Simulation summary

Q: What does r2SCAN give for GaAg3 (space group Pm-3m)?
A: The elastic constant C44 is 40.67 GPa, the Poisson's ratio (Hill average) is 0.393, the longitudinal speed of sound in a polycrystal is 3.639 km/s, the transverse speed of sound in a polycrystal is 1.528 km/s and the elastic Debye temperature is 200.3 K.

Q: What does PET-MAD-S 1.6 (machine-learned potential) give for ordered TaW0.5Mo0.5 (space group P4mm)?
A: The elastic constant C44 is 84.67 GPa, the Poisson's ratio (Hill average) is 0.305, the longitudinal speed of sound in a polycrystal is 4.236 km/s, the transverse speed of sound in a polycrystal is 2.243 km/s and the elastic Debye temperature is 290.9 K.

Task: estimate the HSE06 result for Rh3Si (space group P4/mmm) (remark: doubtful).
Answer: elastic constant C44 119.5 GPa, Poisson's ratio (Hill average) 0.296, longitudinal speed of sound in a polycrystal 6.049 km/s, transverse speed of sound in a polycrystal 3.255 km/s and elastic Debye temperature 456.4 K

Task: estimate the MACE-MPA-0 (machine-learned potential) result for SnPd5Ge (space group P4/mmm).
Answer: elastic constant C44 57.61 GPa, Poisson's ratio (Hill average) 0.341, longitudinal speed of sound in a polycrystal 4.379 km/s, transverse speed of sound in a polycrystal 2.151 km/s and elastic Debye temperature 281.8 K

Task: estimate the PET-OMat-S (machine-learned potential) result for Mg2ZnAl (space group P63/mmc).
Answer: elastic constant C44 18.57 GPa, Poisson's ratio (Hill average) 0.346, longitudinal speed of sound in a polycrystal 4.854 km/s, transverse speed of sound in a polycrystal 2.355 km/s and elastic Debye temperature 293.6 K

Q: What does PET-OMAD-S (machine-learned potential) give for AlSr3 (space group P4/mmm)?
A: The elastic constant C44 is 14.08 GPa, the Poisson's ratio (Hill average) is 0.210, the longitudinal speed of sound in a polycrystal is 3.290 km/s, the transverse speed of sound in a polycrystal is 1.993 km/s and the elastic Debye temperature is 191.2 K.

Q: What does rev-vdW-DF2 give for Li2RhSb (space group F-43m)?
A: The elastic constant C44 is 55.25 GPa, the Poisson's ratio (Hill average) is 0.354, the longitudinal speed of sound in a polycrystal is 4.261 km/s, the transverse speed of sound in a polycrystal is 2.027 km/s and the elastic Debye temperature is 270.1 K.

Task: estimate the PET-OMAD-S (machine-learned potential) result for Sc3In2N5 (space group I4/mmm).
Answer: elastic constant C44 120.3 GPa, Poisson's ratio (Hill average) 0.236, longitudinal speed of sound in a polycrystal 7.509 km/s, transverse speed of sound in a polycrystal 4.417 km/s and elastic Debye temperature 641.1 K

Q: What does MACE-MPA-0 (machine-learned potential) give for SrLa (space group P4/nmm)?
A: The elastic constant C44 is 14.06 GPa, the Poisson's ratio (Hill average) is 0.268, the longitudinal speed of sound in a polycrystal is 2.902 km/s, the transverse speed of sound in a polycrystal is 1.635 km/s and the elastic Debye temperature is 152.9 K.

Task: estimate the PET-MAD-S 1.6+D3(BJ) (machine-learned potential) result for ordered LiMg0.5Zn0.5N (space group R3m).
Answer: elastic constant C44 117.7 GPa, Poisson's ratio (Hill average) 0.157, longitudinal speed of sound in a polycrystal 8.168 km/s, transverse speed of sound in a polycrystal 5.212 km/s and elastic Debye temperature 801.5 K

Task: estimate the SevenNet-0+D3(BJ) (machine-learned potential) result for AlInO3 (space group R3m).
Answer: elastic constant C44 94.56 GPa, Poisson's ratio (Hill average) 0.317, longitudinal speed of sound in a polycrystal 7.154 km/s, transverse speed of sound in a polycrystal 3.705 km/s and elastic Debye temperature 554.1 K

Task: estimate the PET-OMat-S (machine-learned potential) result for IrPd (space group P-6m2).
Answer: elastic constant C44 49.08 GPa, Poisson's ratio (Hill average) 0.353, longitudinal speed of sound in a polycrystal 4.530 km/s, transverse speed of sound in a polycrystal 2.160 km/s and elastic Debye temperature 294.3 K

Q: What does PBEsol give for Zn3Hg3SeTe5 (space group P3m1)?
A: The elastic constant C44 is 14.80 GPa, the Poisson's ratio (Hill average) is 0.336, the longitudinal speed of sound in a polycrystal is 3.127 km/s, the transverse speed of sound in a polycrystal is 1.554 km/s and the elastic Debye temperature is 166.7 K.

Q: What does rVV10 give for PdTi2Te3Se3 (space group R3)?
A: The elastic constant C44 is 8.41 GPa, the Poisson's ratio (Hill average) is 0.319, the longitudinal speed of sound in a polycrystal is 2.927 km/s, the transverse speed of sound in a polycrystal is 1.508 km/s and the elastic Debye temperature is 170.8 K.

Q: What does PET-OMAD-S (machine-learned potential) give for KRbS (space group P42/mmc)?
A: The elastic constant C44 is 7.08 GPa, the Poisson's ratio (Hill average) is 0.306, the longitudinal speed of sound in a polycrystal is 3.527 km/s, the transverse speed of sound in a polycrystal is 1.865 km/s and the elastic Debye temperature is 188.9 K.

Task: estimate the SevenNet-0 (machine-learned potential) result for Sn2Co2Ge (space group P-3m1) (remark: doubtful: it relaxed to a cell whose proportions differ from the given one's by over 8%).
Answer: elastic constant C44 21.96 GPa, Poisson's ratio (Hill average) 0.408, longitudinal speed of sound in a polycrystal 3.987 km/s, transverse speed of sound in a polycrystal 1.568 km/s and elastic Debye temperature 206.0 K

Task: estimate the MACE-MPA-0 (machine-learned potential) result for CuCo3Ca2 (space group R-3m).
Answer: elastic constant C44 32.41 GPa, Poisson's ratio (Hill average) 0.312, longitudinal speed of sound in a polycrystal 4.837 km/s, transverse speed of sound in a polycrystal 2.527 km/s and elastic Debye temperature 334.2 K

Task: estimate the MACE-MPA-0 (machine-learned potential) result for C3GeSi10 (space group R3m).
Answer: elastic constant C44 40.49 GPa, Poisson's ratio (Hill average) 0.307, Vickers hardness (empirical estimate) 5.679 GPa, longitudinal speed of sound in a polycrystal 6.918 km/s, transverse speed of sound in a polycrystal 3.650 km/s and elastic Debye temperature 478.5 K

Task: estimate the PET-OMat-S (machine-learned potential) result for Ga2AuBaSi (space group I4mm).
Answer: elastic constant C44 40.43 GPa, Poisson's ratio (Hill average) 0.264, longitudinal speed of sound in a polycrystal 3.590 km/s, transverse speed of sound in a polycrystal 2.034 km/s and elastic Debye temperature 238.1 K

Q: What does PBEsol give for ZnLuAg (space group P-62m)?
A: The elastic constant C44 is 57.19 GPa, the Poisson's ratio (Hill average) is 0.313, the longitudinal speed of sound in a polycrystal is 3.732 km/s, the transverse speed of sound in a polycrystal is 1.947 km/s and the elastic Debye temperature is 243.2 K.

Task: estimate the PET-OMAD-S (machine-learned potential) result for GaPdCaBa (space group R3m).
Answer: elastic constant C44 3.86 GPa, Poisson's ratio (Hill average) 0.396, longitudinal speed of sound in a polycrystal 2.817 km/s, transverse speed of sound in a polycrystal 1.170 km/s and elastic Debye temperature 124.2 K

Q: What does PBEsol give for Zn2CdSe2Te (space group P3m1)?
A: The elastic constant C44 is 16.98 GPa, the Poisson's ratio (Hill average) is 0.333, the longitudinal speed of sound in a polycrystal is 3.768 km/s, the transverse speed of sound in a polycrystal is 1.888 km/s and the elastic Debye temperature is 212.6 K.

Task: estimate the MACE-MPA-0 (machine-learned potential) result for Ni2PtMnN (space group P4/mmm).
Answer: elastic constant C44 81.17 GPa, Poisson's ratio (Hill average) 0.314, longitudinal speed of sound in a polycrystal 5.301 km/s, transverse speed of sound in a polycrystal 2.763 km/s and elastic Debye temperature 410.0 K

Q: What does PBEsol give for Al2CoFe (space group Fm-3m) (at 5 GPa)?
A: The elastic constant C44 is 163.8 GPa, the Poisson's ratio (Hill average) is 0.238, the longitudinal speed of sound in a polycrystal is 7.936 km/s, the transverse speed of sound in a polycrystal is 4.654 km/s and the elastic Debye temperature is 689.4 K.

Q: What does PBEsol give for Cs2RbOCl (space group P4/mbm)?
A: The elastic constant C44 is 7.40 GPa, the highest zone-centre vibration of the computed cell is 257.7 cm⁻¹, the median energy of the optical transitions is 7.802 eV, the Poisson's ratio (Hill average) is 0.342, the longitudinal speed of sound in a polycrystal is 2.594 km/s and the transverse speed of sound in a polycrystal is 1.270 km/s.

Q: What does HSE06 give for Cd2Au2Ba3As4 (space group P-3m1)?
A: The elastic constant C44 is 28.16 GPa, the Poisson's ratio (Hill average) is 0.242, the longitudinal speed of sound in a polycrystal is 3.643 km/s, the transverse speed of sound in a polycrystal is 2.125 km/s and the elastic Debye temperature is 232.2 K.

Task: estimate the MACE-MPA-0 (machine-learned potential) result for Y2SbSe (space group P4/mmm).
Answer: elastic constant C44 24.74 GPa, Poisson's ratio (Hill average) 0.248, longitudinal speed of sound in a polycrystal 4.392 km/s, transverse speed of sound in a polycrystal 2.544 km/s and elastic Debye temperature 279.4 K

Q: What does PET-OMat-S (machine-learned potential) give for BiTlMgCl6 (space group P312)?
A: The elastic constant C44 is 5.72 GPa, the Poisson's ratio (Hill average) is 0.331, the longitudinal speed of sound in a polycrystal is 2.537 km/s, the transverse speed of sound in a polycrystal is 1.274 km/s and the elastic Debye temperature is 133.4 K.

Q: What does PET-OMAD-S (machine-learned potential) give for ordered Zr0.5Ti0.5N (space group P-6m2)?
A: The elastic constant C44 is 114.8 GPa, the Poisson's ratio (Hill average) is 0.248, the longitudinal speed of sound in a polycrystal is 7.986 km/s, the transverse speed of sound in a polycrystal is 4.621 km/s and the elastic Debye temperature is 697.0 K.

Task: estimate the PET-OMat-S (machine-learned potential) result for Bi2ErLi3 (space group P-3m1).
Answer: elastic constant C44 26.37 GPa, Poisson's ratio (Hill average) 0.232, longitudinal speed of sound in a polycrystal 3.090 km/s, transverse speed of sound in a polycrystal 1.826 km/s and elastic Debye temperature 212.8 K

Task: estimate the PET-MAD-S 1.6 (machine-learned potential) result for LaCsTe2 (space group R-3m).
Answer: elastic constant C44 17.48 GPa, Poisson's ratio (Hill average) 0.243, longitudinal speed of sound in a polycrystal 2.924 km/s, transverse speed of sound in a polycrystal 1.703 km/s and elastic Debye temperature 160.0 K

Task: estimate the PET-MAD-S 1.6 (machine-learned potential) result for AlZn2Sc3 (space group P-3m1).
Answer: elastic constant C44 40.01 GPa, Poisson's ratio (Hill average) 0.246, longitudinal speed of sound in a polycrystal 5.554 km/s, transverse speed of sound in a polycrystal 3.223 km/s and elastic Debye temperature 400.4 K